Computed values

With r2SCAN on HSE06 geometries, we obtain for substitutional Ni in diamond cubic Si (charge -1, spin 1/2, about Cs symmetry, nucleus: Si with 4 Si at 2.35 to 2.36 Å, 3.85 Å from the atom with the most spin, mean of 2 alike) (remark: not the lowest state that a search found; the ground state is unsure; the isotropic part lacks core polarization) a ²⁹Si isotropic hyperfine coupling constant of -28.6 MHz and an anisotropic HF interaction constant b for ²⁹Si (defined by A∥ = a + 2b) of -3.66 MHz.